First-principles data

- ordered PbS0.5Se0.5, 2D sheet, +0.5% biaxial strain in its plane: r²SCAN (remark: doubtful) hole mass (harmonic mean over directions) 0.199 m_e
- ScInO3 in C2/m, on the lattice of ScGaO3: RPBE (remark: doubtful) hole mass (harmonic mean over directions) 1.094 m_e
- Zn2CdGa2GeO8 in Cm, -1.5% uniaxial strain along [010]: PBE (remark: doubtful) hole mass (harmonic mean over directions) 2.170 m_e
- NaBiTi2O6 in P4/mmm: r²SCAN (remark: doubtful) hole mass (harmonic mean over directions) 1.455 m_e
- Zr3SiO8 in Immm, on the lattice of Sn3SiO8: revPBE hole mass (harmonic mean over directions) 1.787 m_e
- AlN: GLLB-SC hole mass (harmonic mean over directions) 0.741 m_e
- rh-In2O3, +1.2% biaxial strain in the (0001) plane: PBEsol hole mass (harmonic mean over directions) 2.785 m_e, energy relative to the unstrained cell 3.698 meV/atom, mean in-plane stress, positive in tension 3.692 GPa
- 4H-GeC, +2% biaxial strain in the (0001) plane: GFN1-xTB (tight binding) hole mass (harmonic mean over directions) 0.486 m_e, energy relative to the unstrained cell 11.39 meV/atom, mean in-plane stress, positive in tension 7.076 GPa
- ordered Sn0.5Si0.5C4 in P1, P1 order with 80% unlike pairs: PBEsol (remark: doubtful) hole mass (harmonic mean over directions) 0.688 m_e
- LiYSe2 in R-3m: PBEsol hole mass (harmonic mean over directions) 0.582 m_e
- SnSi5Ge6 in Cm, +1% uniaxial strain along [010]: PBEsol (remark: doubtful: the gap is so narrow that the bands may be inverted) hole mass (harmonic mean over directions) 0.118 m_e
- PtBrCl in Cc, +1.5% biaxial strain in the (010) plane: rev-vdW-DF2 (remark: doubtful) hole mass (harmonic mean over directions) 1.708 m_e